compound  symmetry  system  method  result
TaV4W  #216  -  HSE06  mean atomic volume 14.3 Å3/atom
ordered In0.5Ga0.25Al0.25P0.75Sb0.25  #8  +2% biaxial strain parallel to (001), zero out-of-plane strain  optB88-vdW  E(ε) − E(0) 8.172 meV per atom; mean biaxial stress (tension positive) 2.405 GPa
Ca4PCl5  #12  uniaxial strain ε = -2% along [100]  r²SCAN  E(ε) − E(0) 2.478 meV per atom; uniaxial tensile stress (negative in compression) -1.473 GPa
Ba2IrCu  R3m  +0.75% biaxial strain in the (0001) plane  r²SCAN  strain component in the direction normal to (0001) -0.297 %
Rb2KInI4  #10  -  r²SCAN  formation energy from the elements -1.53 eV/atom
YSi2TaO8  I-4m2  -  PBEsol  lowest q = 0 optical phonon frequency ν_opt (minus sign if imaginary) 114.9 cm-1; ε_∞ (isotropic average) 4.181; isotropic average of the lattice thermal conductivity tensor at 300 K 13.33 W/m-K; basal-plane (⊥ c) lattice thermal conductivity at T = 300 K 12.56 W/m-K; c-axis lattice thermal conductivity at 300 K 14.88 W/m-K; isotropic average of the lattice thermal conductivity tensor at 300 K in the absence of isotopic disorder 13.35 W/m-K
ScPt2Ag  #123  same cell size and shape as ScPt2Zn  HSE06  calculated E_g 0.00 eV
V2Pt3Zn  #123  uniaxial strain ε = -1.5% along [001]  r²SCAN  lowest q = 0 optical phonon frequency ν_opt (minus sign if imaginary) 69.04 cm-1